Calculated properties

formula	space group	case	theory	remark	result	lab value
Ge$_{2}$Si$_{5}$C	P3m1	pressurized to 6 GPa	DFT (PBEsol)	-	density of states within about 0.2 eV of the Fermi level 0.141 states/eV per atom	-
C$_{24}$H$_{15}$F$_{6}$O$_{8}$AsS$_{8}$	P$\bar{1}$	-	r2SCAN+rVV10	-	formation energy -0.47 eV/atom	-
CuPt$_{12}$Re$_{3}$	P4/mmm	[001]–[100] shear strain: +1.5%	hybrid DFT (HSE06)	-	computed band gap 0.00 eV	-
Ca$_{2}$CdSbBi	Cmc2$_{1}$	-	DFT (r2SCAN)	-	volume 30.6 Å³/atom	-
TeO$_{2}$ (tellurium dioxide)	Ima2	[001]–[100] shear strain: +1.5%	hybrid DFT (HSE06)	-	computed band gap 3.90 eV	unstrained TeO2 (amorphous): optical gap 3.79 eV (UV optical absorption)
C14H16As2S6	P-1	at 4 GPa	rVV10	-	volume 10.1 Å³/atom	-
LiSnCl$_{3}$ (lithium tin trichloride)	P1	-	DD-r2SCANH	-	computed smallest direct gap 5.467 eV	-
C$_{7}$H$_{9}$NO$_{6}$S	P$\bar{1}$	-	HSE06+D3(BJ)	-	computed smallest direct gap 4.438 eV	-
Au$_{2}$V	Cmcm	[100] axis strained uniaxially by -1.5%	hybrid DFT (HSE06)	doubtful	net magnetic moment 0.00 μB/atom	-
PbIrTe$_{4}$	P2/m	-	DFT (r2SCAN)	-	density of states within about 0.2 eV of the Fermi level 0.417 states/eV per atom	-
Mn$_{3}$Si (trimanganese silicide)	Pm$\bar{3}$n	-	LAK	doubtful	formation energy -0.04 eV/atom	Mn3Si (Fm-3m): formation enthalpy -137 kJ/mol (298 K)
MoNb$_{7}$	P4/mmm	-	SevenNet-0 (machine-learned potential)	-	lowest optical phonon at the zone centre (negative if imaginary) 34.44 cm⁻¹	-